Simulation summary

Crystal; System; Functional; Result
Mo(C6H6)2 adsorbed on bare Cu(111); coverage 1.14 per nm², intact; r²SCAN+rVV10; "adsorption-induced deformation energy of the surface 0.01 eV; ΔE_def of the adsorbate 0.00 eV; adsorbate-surface interaction energy E_int at the adsorbed geometry -1.04 eV; adsorption energy contribution from nonlocal vdW correlation -0.62 eV"
non-polar orthorhombic (Pbcn) HfO2 with uncompensated vacancies on 1.56% of the O sites; lattice-matched to the (001) plane of the polar phase at -2% biaxial strain, in its own lowest-energy orientation, Hf32O63 supercell; r²SCAN+rVV10; "cell volume per cation 35.96 Å^3; mean in-plane stress (tensile positive) -2.5 GPa"